Computed values

formula & space group & case & theory & remark & formation energy [eV] \\
\hline
YSc3B8 & P6/mmm & neutral B vacancy defect (Vac(B)) (site 2 of 2), 24-atom host supercell, chemical potentials taken from the elemental phases & r2SCAN meta-GGA & - & 2.84 \\
ScSbSeTe2 & R3m & neutral Se vacancy defect (Vac(Se)), 35-atom host supercell, chemical potentials taken from the elemental phases & PBE+D3(BJ) & - & 4.05 \\
Ga4NP3 & P-4m2 & neutral P interstitial, 32-atom cell, from the pure elements & r2SCAN meta-GGA & - & 1.30 \\
Zr2GeSiS2 & P-4m2 & neutral Zr vacancy defect (Vac(Zr)), 24-atom host supercell, chemical potentials taken from the elemental phases & MS2 & doubtful: it includes the strain energy of another functional's geometry & 4.50 \\
beta-Ge3N4 & - & neutral Ge vacancy defect (Vac(Ge)), 28-atom cell, N-rich growth conditions & SevenNet-l3i5 (machine-learned potential) & - & 8.93 \\
CaIrO3 & Cmcm & neutral B at an interstitial site (B(i)), 30-atom host supercell, chemical potentials taken from the elemental phases & GGA-PBEsol & - & -0.77 \\
α-ThSi2-type SrSi2 & - & neutral O at an interstitial site (O(i)), 30-atom cell, Sr-rich growth conditions & SevenNet-0 (machine-learned potential) & - & -3.70 \\
AgCu7O4 & R-3m & neutral Cu vacancy defect (Vac(Cu)) (site 3 of 3), 24-atom host supercell, chemical potentials taken from the elemental phases & r2SCAN meta-GGA & - & 0.78 \\